DFT results

aqueous species In(HSO4)(H2O)5²⁺, octahedral, singlet, ligand bound by 1 sulfuryl O, protonated at sulfuryl O; ligand, in any protonation state: sulfate / B3LYP-D4/C-PCM with 12 explicit outer waters / mean bond length from In to the ligand's sulfuryl O 2.204 Å / mean bond length from In to water 2.191 Å / number of hydrogen bonds donated to the outer waters 10 / number of hydrogen bonds accepted from the outer waters 2